Simulation summary

With DFT-PBEsol, we obtain for nickel monotelluride (P4/nmm) a magnetic moment of 0.00 μ_B/atom. With DFT-r2SCAN, we obtain for BaPbSi3O9 (P-6c2) a volume per atom of 14.5 Å³/atom. Calculations on Ca2AuSb (Fm-3m) with DFT-HSE06 yield a calculated lowest direct bandgap of 0.35 eV and a calculated SOC-corrected band gap of 0.10 eV. Calculations on TiNbC2(10-14) surface (R-3m) with DFT-r2SCAN yield an electron work function of 3.83 eV. Calculations on Al4GeP3 (P-4m2) with DFT-PBEsol yield a calculated density of 2.68 g/cm³, an energy above the convex hull of competing phases of 72 meV/atom and a density of states at the Fermi energy of 0.10 per eV per atom. With DFT-r2SCAN, we obtain for TlV8Se14S2 (P2/m) (remark: the magnetic order is undecided) a largest atomic magnetic moment of 1.43 μB, a net magnetization of 0.18 T, an absolute value of the spin polarization at E_F of 45 % and a FM stabilisation energy against the most favourable competing order of 0.0 meV per magnetic atom. Calculations on Nd8PoO3(AsO4)7F (P1) with DFT-r2SCAN (remark: 4f moments left out) yield a magnetic moment of 0.00 μ_B/atom. Calculations on Ta3C2 (R-3c) with DFT-r2SCAN yield a calculated energy band gap of 0.00 eV. Calculations on AlSi7C7N (Pmn2_1) with r²SCAN+rVV10 yield a magnetic moment of 0.00 μ_B/atom. Calculations on hexagonal diiron phosphide(11-21) surface with DFT-r2SCAN (remark: on the first side of (11−21), nearest to Fe) yield a r²SCAN barrier height ΔE‡ for dissociating adsorbed H2O of 0.96 eV, a r2SCAN H2O(g) dissociative chemisorption barrier of 0.42 eV, a r2SCAN energy of H2O fragments coadsorbed on neighboring sites of -0.72 eV and a r²SCAN transition state energy for dissociative chemisorption of H2O of 0.42 eV. Calculations on Li7NiSn3 (R3m) with DFT-r2SCAN yield a magnetic moment of 0.00 μ_B/atom. Calculations on CaMgTeSe (P2_1/m) with r²SCAN+rVV10 yield a calculated lowest direct bandgap of 2.14 eV. Calculations on Ni13Pd3B(40-41) surface (R-3m) (slab: large) with DFT-r2SCAN yield a H2O adsorption energy (r2SCAN) of -0.62 eV, a NH3 adsorption energy (r2SCAN) of -1.09 eV and an E_ads(H2O) − E_ads(NH3) (r2SCAN) of 0.47 eV. With DFT-r2SCAN, we obtain for LaRh2Si(010) surface (Cmcm) (slab: large) a H2O adsorption energy (r2SCAN) of -0.61 eV, a NH3 adsorption energy (r2SCAN) of -0.84 eV and an E_ads(H2O) − E_ads(NH3) (r2SCAN) of 0.23 eV. Measurements on CoPt (CuAuI type, P4/mmm) find an ordered moment of 1.6 μB (for Co, ordered). Measurements on CoPt (L1_0, P4/mmm) find a saturation magnetisation of 1.01 T. With DFT-r2SCAN, we obtain for L11 CoPt (R-3m) a largest atomic magnetic moment of 2.09 μB, a net magnetization of 0.97 T, an absolute value of the spin polarization at E_F of 62 % and a FM stabilisation energy against the most favourable competing order of 112.1 meV per magnetic atom. Calculations on Ca4Sn9Te13 (I4/m) with DFT-r2SCAN yield a formation energy per atom of -0.76 eV atom⁻¹. Calculations on the (010) surface of Ca7GeTe8F48 (Imm2) with DFT-r2SCAN (remark: perhaps lowered by a distortion) yield a surface formation energy of 0.16 J/m². Calculations on YHf3N2 (P6_3/mmc) with DFT (LDA) yield a magnetic moment of 0.00 μ_B/atom. Calculations on a neutral O vacancy in GaVO2 (R-3m) with r²SCAN with the RPA's correction yield a RPA-corrected E_f(V_O) of 4.68 eV. Calculations on Mg3Ge3V2O12 (C2/m) with r²SCAN+U yield a magnetic moment of 0.00 μ_B/atom. With DFT-r2SCAN, we obtain for Co12Ni17 (I-43m) a modulus of elasticity in shear of 64 GPa and an elastic modulus of 174 GPa. Calculations on KNbTe2 (R3m) with r²SCAN+rVV10 yield an incompressibility of 50 GPa. With DFT-r2SCAN, we obtain for the (001) surface of CaTm2Ru2 (I4/mmm) an electron work function of 2.79 eV. Calculations on Ba4Sc7HfZr4AsS23 (P1) with DFT-r2SCAN yield an ε_∞ (r2SCAN) of 5.91.